DFT results

* PH2 adsorbed on Co/Si-terminated CoSi2(110): rev-vdW-DF2 (remark: this method missed its lab check) formation energy referenced to gas-phase PH<sub>3</sub> and H<sub>2</sub> -1.18 eV
* cyclo[C(CH2CO)CHCHCHCH] adsorbed on Ir(100): rev-vdW-DF2 (remark: this method missed its lab check) formation energy relative to H<sub>2</sub>O(g), CH<sub>4</sub>(g) and H<sub>2</sub>(g) 5.00 eV
* NH2NH adsorbed on Ru(0001) precovered with 2.0 tmm per nm², 1.02 nm² cell, tmm: trimethylenemethane: rev-vdW-DF2 (remark: this method missed its lab check on clean surfaces) formation energy referenced to gas-phase NH<sub>3</sub> and H<sub>2</sub> 0.28 eV, change in E<sub>ads</sub> with respect to the pristine surface (positive = less strongly bound) 0.24 eV
* an O vacancy near the interface of SiO2 on relaxed Si0.25Ge0.75(001), 5.4 Å into the amorphous SiO2 from interface 1, at a site bonded to 2 Si, Fermi level at the VBM of Si0.25Ge0.75, against O2 molecules: DFT-HSE06 (remark: one site in one model; not checked against measurements) defect formation energy in charge state 0 5.65 eV
* V_Ge near the GeO<sub>2</sub>/Ge(001) interface, 4-fold Ge-coordinated site in Ge, 5.1 Å away from interface 1, E<sub>F</sub> = E<sub>V</sub>(Ge), μ from elemental Ge: DFT-HSE06 (remark: one site in one model; not converged with the cell's size; not checked against measurements) defect formation energy in charge state +1 3.20 eV, defect formation energy in charge state 0 2.81 eV, defect formation energy in charge state -1 2.96 eV, defect formation energy in charge state -2 3.19 eV, defect formation energy in charge state -3 3.98 eV
* CHCHCH on Pt(111): rev-vdW-DF2 (remark: this method missed its lab check) formation energy referenced to gas-phase CH<sub>4</sub> and H<sub>2</sub> 2.82 eV
* interstitial H near the interface of Si2N2O on Si(001), 4.5 Å into the amorphous Si2N2O from interface 2, bonded to 1 N at charge +1, bonded to 1 N at charge -1, Fermi level at the VBM of Si, against H2 molecules: DFT-HSE06 (remark: one site in one model; its depth differs with its charge; not checked against measurements) defect formation energy in charge state +1 -1.40 eV
* interstitial O near the Si(111)/SiO<sub>2</sub> interface, 5.6 Å into amorphous SiO<sub>2</sub> from interface 2, bonded to 2 Si at charge 0 and to 2 Si at charge -2, E<sub>F</sub> at the Si VBM, O<sub>2</sub> molecule reference: HISS (remark: one site in one model; the defect moves or rebonds away from this site; its depth differs with its charge; not checked against measurements) defect formation energy in charge state -2 1.99 eV